DFT results

- initially unpassivated ZrN(100) with chlorine adsorbed to an areal density of 2.4 atoms/nm², cell area 0.84 nm²: r2SCAN+rVV10 (remark: from a provisional projection) initial mean ICOHP of intact Zr–N backbonds, surface Zr later bonded to 1 added Cl -3.69 eV, mean ICOHP of the intact Zr–N back bonds after modification, for surface Zr bonded to 1 added Cl -3.27 eV
- initially bare (100) surface of NbN after replacing 1.3 N per nm² with 3 Cl each, cell area 0.78 nm²: r2SCAN+rVV10 (remark: from a provisional projection) initial mean ICOHP of intact Nb–N backbonds, surface Nb later bonded to 1 added Cl -3.77 eV, mean ICOHP of the intact Nb–N back bonds after modification, for surface Nb bonded to 1 added Cl -3.62 eV
- initially unpassivated TiN(100) with sulfur adsorbed to an areal density of 8.4 atoms/nm², cell area 0.71 nm²: r2SCAN+rVV10 (remark: a rebuilt layer, which a real surface needn't reach; from a provisional projection; the slab may be too thin) initial mean ICOHP of intact Ti–N backbonds, surface Ti later bonded to 1 added S -3.52 eV, mean ICOHP of the intact Ti–N back bonds after modification, for surface Ti bonded to 1 added S -3.38 eV
- β-Si3N4(0001) bearing 6.0 OH and 6.0 NH per nm², following the adsorption of 5.3 HCl per nm², cell area 1.50 nm²: r2SCAN+rVV10 (remark: a rebuilt layer, which a real surface needn't reach; from a provisional projection; the starting surface has a lower form) initial mean ICOHP of intact Si–N backbonds, surface Si later bonded to 1 added Cl -8.11 eV, mean ICOHP of the intact Si–N back bonds after modification, for surface Si bonded to 1 added Cl -8.16 eV